First-principles data

a-InGaZnO4 at a low density of 5.53 g/cm³, In atom (bonded to 6 O; 3.18 Å from the defect) at an O vacancy holding two H (charge 0; as two H on metals; the missing O was bonded to 2 In and 1 Zn; nearest metals In at 2.0 Å, Zn at 2.1 Å, In at 2.1 Å, Zn at 3.6 Å and Zn at 3.6 Å) / HSE06 on r2SCAN geometries (remark: such values missed their lab check, which had only other elements; a learned potential made the glass) / quadrupole coupling C_Q of ¹¹⁵In -170 MHz